Computed values

Crystal & Symmetry & Case & Functional & Remark & Result \\
\hline
As3 Ga1 In3 Sb1 & Amm2 & +2.4% equibiaxial strain in (100) & DFT-HSE06 & - & calculated band gap E$_g$ 0.00 eV \\
La1 N1 O2 Y2 & P$\bar{3}$m1 & - & MACE-MPA-0 (machine-learned potential) & without LO-TO splitting & highest optical phonon frequency at Γ 439 cm^-1 \\